Calculations on lithium niobite (LiNbO₂) with r2SCANh yield a high-frequency dielectric constant of 8.07, a lowest optical phonon frequency at Γ of 72 cm-1 and a highest phonon frequency at Γ with the non-analytical term correction of 748 cm-1. With DFT (r2SCAN), we obtain for Zr2Se3S3 in Pm a high-frequency dielectric constant of 7.91. With DFT (r2SCAN), we obtain for BaMgF₄ in Cmc2₁ a high-frequency dielectric constant of 2.23, a lowest optical phonon frequency at Γ of 55 cm-1 and a highest phonon frequency at Γ with the non-analytical term correction of 568 cm-1. With hybrid DFT (HSE06), we obtain for MgZrO₃ in R3̄ a high-frequency dielectric constant of 3.68, a lowest optical phonon frequency at Γ of 176 cm-1 and a highest phonon frequency at Γ with the non-analytical term correction of 746 cm-1. Calculations on Li₃ErI₆ in C2 with DFT (r2SCAN) yield a high-frequency dielectric constant of 3.98. Calculations on layered perovskite Ca₂Nb₂O₇ in P2₁ with r2SCANh yield a high-frequency dielectric constant of 4.24, a lowest optical phonon frequency at Γ of 60 cm-1 and a highest phonon frequency at Γ with the non-analytical term correction of 906 cm-1. Calculations on cubic Y₂O₃ in Ia3̄ with r2SCANh yield a high-frequency dielectric constant of 3.59, a lowest optical phonon frequency at Γ of 112 cm-1 and a highest phonon frequency at Γ with the non-analytical term correction of 629 cm-1. Experiment gives it an electronic permittivity of 3.64. Calculations on Gd₂W₃O₁₂ in Pbcn with HSE06, on the structure from r2SCAN yield a high-frequency dielectric constant of 2.59. With HSEsol, we obtain for Bi₂MgSnO₆ in R3 a high-frequency dielectric constant of 4.85, a lowest optical phonon frequency at Γ of 81 cm-1 and a highest phonon frequency at Γ with the non-analytical term correction of 683 cm-1. With DFT (r2SCAN), we obtain for ordered Mg₀.₂₅Zn₀.₇₅O in Cm a high-frequency dielectric constant of 3.82, a lowest optical phonon frequency at Γ of 102 cm-1 and a highest phonon frequency at Γ with the non-analytical term correction of 628 cm-1. With r2SCANh, we obtain for SrIn2O4 in Pnma a high-frequency dielectric constant of 3.98, a lowest optical phonon frequency at Γ of 72 cm-1 and a highest phonon frequency at Γ with the non-analytical term correction of 621 cm-1. Calculations on ordered Mg₀.₇₅Cd₀.₂₅Te in P4̄3m with HSEsol yield a high-frequency dielectric constant of 5.51, a lowest optical phonon frequency at Γ of 45 cm-1 and a highest phonon frequency at Γ with the non-analytical term correction of 288 cm-1. Calculations on BeSiP₂ in I4̄2d with DFT (r2SCAN) yield a high-frequency dielectric constant of 8.68, a lowest optical phonon frequency at Γ of 198 cm-1 and a highest phonon frequency at Γ with the non-analytical term correction of 617 cm-1. Calculations on Na₂Nb₄O₁₁ in R3c with r2SCANh yield a high-frequency dielectric constant of 5.01, a lowest optical phonon frequency at Γ of 56 cm-1 and a highest phonon frequency at Γ with the non-analytical term correction of 900 cm-1. Calculations on Ga₂GeS in I4̄2d with DFT (r2SCAN) yield a high-frequency dielectric constant of 11.02. With r2SCANh, we obtain for delafossite AgInO2 in R-3m a high-frequency dielectric constant of 4.74, a lowest optical phonon frequency at Γ of 81 cm-1 and a highest phonon frequency at Γ with the non-analytical term correction of 655 cm-1.